{"formula": "strontium manganese fluoride (SrMn2F6)", "sg": "C2/m", "case": "(010) slab, 6.1-Å-thick slab", "xc": "DFT-HSE06", "remark": "not the ground state", "VBM depth below vacuum [eV]": 6.00}
{"formula": "PbCdSn3Te5", "sg": "Cm", "xc": "DFT-r2SCAN", "theoretical density [g/cm^3]": 6.812, "average nearest-neighbour interatomic distance [Å]": 3.084, "a-axis lattice constant [Å]": 14.16, "b-axis length [Å]": 6.371, "length of lattice vector c [Å]": 10.02, "lattice angle β of the conventional cell [deg]": 134.9}
{"formula": "Li2BaSiTe4", "sg": "I-42m", "case": "(100) surface, 15.0 Å film", "xc": "DFT-HSE06", "VBM depth below vacuum [eV]": 5.90}
{"formula": "RbCsAu4AsP", "sg": "F222", "xc": "rMGGAC", "strong optical absorption onset E_onset at 10 μm⁻¹ [eV]": 1.716, "power reflection coefficient at 589 nm [%]": 38.69, "n(589 nm)": 3.900, "n(193 nm)": 1.448, "k at 193 nm": 1.012}
{"formula": "sodium silver chloride (Na2AgCl3)", "sg": "I4/mmm", "case": "(110) slab, 11.1-Å-thick slab", "xc": "N12-SX", "calculated electronic band gap [eV]": 3.69}
{"formula": "silver chloride (AgCl)", "sg": "P42/mnm", "case": "(100) slab, 7.1-Å-thick slab", "xc": "HSE12", "calculated electronic band gap [eV]": 3.44, "observed": "bulk AgCl (Fm-3m): band gap = 3.33 eV (approximate)"}
{"formula": "intermetallic TaNb2Mo3", "sg": "Cmm2", "case": "zirconium-on-tantalum substitution (ZrTa), 1 out of 4", "xc": "r2SCAN+SOC", "remark": "doubtful: it includes the strain energy of another functional's geometry", "substitutional energy [eV]": 0.74}
{"formula": "B2 CoAl", "sg": "Pm-3m", "case": "Pt substituting for Co, 1 in 16", "xc": "DFT-r2SCAN", "D(E) averaged from about 0.4 eV below to about 0.4 eV above EF [states/eV per atom]": 0.520}
{"formula": "intermetallic Rh3In(100) surface", "sg": "I4/mmm", "case": "7.9-Å-thick slab", "xc": "DFT-r2SCAN", "WF [eV]": 4.79}
{"formula": "Pd5Au2Te", "sg": "C2/m", "case": "Cu substituting for Pd (next to 8 Pd and 4 Te), 1 in 20", "xc": "DFT-HSE06", "substitutional energy [eV]": -0.24}
{"formula": "scandium niobium silicide (ScNbSi)", "sg": "I4/mmm", "case": "neutral scandium-on-niobium antisite defect (ScNb), calculated in a cell of 30 atoms", "xc": "DFT-HSE06", "D(E) averaged from about 0.4 eV below to about 0.4 eV above EF [states/eV per atom]": 0.691}
{"formula": "sodium mercury tin selenide (Na2HgSnSe4)", "sg": "I-4", "case": "(100) slab, 16.8-Å-thick slab", "xc": "DFT-HSE06", "VBM depth below vacuum [eV]": 6.22}
{"formula": "Cd2HgS2Se", "sg": "I-4m2", "case": "arsenic-on-sulfur substitution (AsS), 1 out of 10", "xc": "DFT-PBEsol", "remark": "doubtful", "total magnetization of the cell [μB]": 0.243, "largest atomic spin magnetic moment [μB]": 0.040}
{"formula": "cobalt aluminum silicide (Co2AlSi)", "sg": "Fm-3m", "case": "neutral silicon-on-cobalt antisite defect (SiCo), calculated in a cell of 32 atoms", "xc": "DFT-HSE06", "D(E) averaged from about 0.4 eV below to about 0.4 eV above EF [states/eV per atom]": 0.175, "spin polarization P close to the Fermi level [%]": 8.42, "total magnetization of the cell [μB]": 12.05, "largest atomic spin magnetic moment [μB]": 1.029}
{"formula": "copper nickel oxide (Cu2NiO3)", "sg": "Pmmn", "case": "(100) slab, 7.9-Å-thick slab", "xc": "DFT-r2SCAN", "remark": "not the ground state", "largest atomic spin magnetic moment [μB]": 1.642}
{"formula": "calcium oxide (CaO2)", "sg": "Immm", "case": "(001) slab, 11.4-Å-thick slab", "xc": "optB88-vdW", "EA [eV]": 2.63}
{"formula": "intermetallic PtAu3In2(100) surface", "sg": "C2/m", "case": "19.0-Å-thick slab", "xc": "OFR2", "D(E) averaged from about 0.2 eV below to about 0.2 eV above EF [states/eV per atom]": 0.315}
{"formula": "A15 Ta3Au", "case": "antimony-on-gold substitution (SbAu), 1 out of 16", "xc": "SOGGA11", "D(E) averaged from about 0.4 eV below to about 0.4 eV above EF [states/eV per atom]": 1.059}
{"formula": "gold copper germanide (Au3Cu2Ge)", "sg": "P4/mmm", "case": "(110) slab, 6.6-Å-thick slab", "xc": "HSE12+SOC", "remark": "doubtful", "WF [eV]": 4.95}
{"formula": "intermetallic Sr2Pd2In3(001) surface", "sg": "C2/m", "case": "20.9-Å-thick slab", "xc": "r2SCAN+D3(BJ)-ATM", "WF [eV]": 3.70}
{"formula": "WMo3Se5Te3", "sg": "Pm", "xc": "r2SCAN+D3(BJ)", "a-axis lattice constant [Å]": 5.861, "b-axis length [Å]": 3.388, "length of lattice vector c [Å]": 13.46}
{"formula": "intermetallic Ti5Ru4Ga(110) surface", "sg": "P4/mmm", "case": "4.3-Å-thick slab", "xc": "DFT (LDA)", "WF [eV]": 4.23}
{"formula": "indium aluminum selenide (InAlSe3)", "sg": "R3m", "case": "sheet, layer number N = 1", "xc": "HSE06+D3(BJ)", "remark": "doubtful", "EA [eV]": 5.15}
{"formula": "Cd7Se5Te2", "sg": "I-4m2", "case": "neutral Te vacancy, 28-atom cell", "xc": "PBEsol0", "calculated widest gap in the density of states around EF [eV]": 1.875, "calculated HOMO-LUMO energy gap ΔEHL [eV]": 1.875}